DFT results

Compound; Space group; Case; Functional; Remark; Result
all-amorphous Al₂O₃-on-Si₃N₄ stack; -; "O atom (bonded to 1 Si at 1.67 Å and 2 Al at 1.80 to 2.25 Å; 0.4 Å into the amorphous Al2O3 from the interface) in a stack"; r2SCAN ΔSCF on HSE06 geometries; "atoms' shifts narrowly missed their lab check; one small model of the interface"; core-level O 1s binding-energy shift (relative to the mean line inside the amorphous Al2O3) -0.54 eV
B2 MgAg; Pm-3m; r²SCAN geometry; HSE06; -; "ballistic conductance per area (across the (001) plane) 0.797 ×10¹⁵ S/m²; ballistic conductance per area (across the (110) plane) 0.802 ×10¹⁵ S/m²; ballistic conductance per area (across the (111) plane) 0.855 ×10¹⁵ S/m²"
one Cs atom on substrate-free monolayer 1H-MoS₂ with a Mo-centred vacancy complex that includes all six S neighbours, three from each face; -; -; r2SCAN+rVV10; "this method missed its lab check; the empty opening is metastable"; "binding energy (at its deepest site, against the free atom, positive if bound) 3.81 eV; energy relative to the free atom (at the transition state for passing through) -1.87 eV; energy relative to bulk Cs (at its deepest site) -3.03 eV; energy relative to bulk Cs (at the transition state for passing through) -1.10 eV; energy relative to an adatom on the pristine sheet (at its deepest site) -1.63 eV; energy relative to an adatom on the pristine sheet (at the transition state for passing through) 0.31 eV"
tetragonal (P42/nmc) HfO2 with Lu on 6.25% of the cation sites and Ta on 6.25% of the cation sites; -; stress-free, one quasi-random Hf28Lu2Ta2O64 cell; HSE06; "the same calculation in r2SCAN+rVV10 missed its lab check; the tetragonal cell is distorted, and is tetragonal only on average; functionals disagree widely"; "mean static permittivity (at fixed strain) 41.2; lowest principal static permittivity (at fixed strain) 19.0; middle principal static permittivity (at fixed strain) 46.6; highest principal static permittivity (at fixed strain) 58.0"
tungsten; Im-3m; N atoms dispersed at random in the lattice interstices, 6.0 defects per 100 lattice sites, static lattice, directionally averaged; r2SCAN + Kubo-Greenwood on PBEsol geometries; "not checked against measurements; spin-orbit coupling, which is left out, would probably raise it"; "residual resistivity 44.3 μΩ cm; residual resistivity per defect concentration 7.4 μΩ cm per % of sites"
wurtzite AlN with 41.7% Sc on the cation sublattice, the Sc atoms filling neighboring basal planes in turn; -; unstrained single-domain Al₂₈Sc₂₀N₄₈ supercell; LDA; -; "elastic constant C11 294 GPa; elastic constant C12 133 GPa; elastic constant C13 139 GPa; elastic constant C33 222 GPa; elastic constant C44 73 GPa"
tantalum hemicarbide; P-3m1; vacancy-assisted ruthenium migration, replacing tantalum, paired with a vacancy on the Ta sublattice, rich limits from elemental solids or vacancy formation energy falling to zero, secondary compounds ignored; RPBE on r2SCAN geometries; "the same calculation in r2SCAN missed its lab check; a structure wasn't relaxed in its final electronic state; diffusion in real samples may be far faster"; "activation energy of diffusion with equilibrium vacancies (Ta-rich) 7.58 eV; activation energy of diffusion with equilibrium vacancies (C-rich) 6.59 eV"
bixbyite indium oxide; Ia-3; substitutional silver impurity at the indium site (Ag_{In}), Wyckoff 24d, CN = 6 (O), d_avg = 2.19 Å; HSE06; -; "zero phonon line (electron capture at charge +1) 1.87 eV; relaxation energy (electron capture at charge +1) 0.80 eV; mean phonon energy (electron capture at charge +1) 51 meV; lower bound on the Huang Rhys factor (electron capture at charge +1) 15.7; classical barrier to nonradiative capture (electron capture at charge +1) 0.36 eV; emission peak if radiative (electron capture at charge +1) 1.07 eV"